* Sr$_3$Lu$_4$O$_9$ (R32): r2SCAN meta-GGA (remark: signs depend on the cell's orientation) nonlinear optical coefficient d$_{11}$ 0.38 pm/V
* ZnIn2Te2Se2 (P1): r2SCAN meta-GGA (remark: signs depend on the cell's orientation) nonlinear optical coefficient d$_{14}$ 66.0 pm/V, nonlinear optical coefficient d$_{12}$ -11.2 pm/V, nonlinear optical coefficient d$_{23}$ 11.1 pm/V, nonlinear optical coefficient d$_{16}$ -7.04 pm/V, nonlinear optical coefficient d$_{33}$ -5.62 pm/V, nonlinear optical coefficient d$_{11}$ 5.49 pm/V
* Sr$_4$SbPO (I4mm): r2SCAN meta-GGA (remark: signs depend on the cell's orientation) nonlinear optical coefficient d$_{33}$ 5.65 pm/V, nonlinear optical coefficient d$_{31}$ -4.26 pm/V
* half-Heusler ZrNiGe: r2SCAN meta-GGA (remark: signs depend on the cell's orientation) nonlinear optical coefficient d$_{14}$ -173 pm/V
* InAl$_2$As$_3$ (Cc): r2SCAN meta-GGA (remark: signs depend on the cell's orientation) nonlinear optical coefficient d$_{33}$ 54.5 pm/V, nonlinear optical coefficient d$_{12}$ 38.5 pm/V, nonlinear optical coefficient d$_{11}$ -38.3 pm/V, nonlinear optical coefficient d$_{32}$ -26.9 pm/V, nonlinear optical coefficient d$_{31}$ -26.6 pm/V, nonlinear optical coefficient d$_{13}$ 0.72 pm/V
* CsIO3 (Pmn21): r2SCAN meta-GGA (remark: signs depend on the cell's orientation) nonlinear optical coefficient d$_{33}$ 5.38 pm/V, nonlinear optical coefficient d$_{31}$ 5.29 pm/V, nonlinear optical coefficient d$_{32}$ 0.04 pm/V
* Sr$_4$Al$_6$MoO$_{16}$ (I$\bar{4}$m2): r2SCAN meta-GGA (remark: signs depend on the cell's orientation) nonlinear optical coefficient d$_{31}$ 0.69 pm/V
* AgAlSeS (Cc): r2SCAN meta-GGA (remark: signs depend on the cell's orientation) nonlinear optical coefficient d$_{31}$ -6.83 pm/V, nonlinear optical coefficient d$_{32}$ 6.48 pm/V, nonlinear optical coefficient d$_{13}$ -3.14 pm/V, nonlinear optical coefficient d$_{12}$ -0.72 pm/V, nonlinear optical coefficient d$_{33}$ -0.52 pm/V, nonlinear optical coefficient d$_{11}$ -0.21 pm/V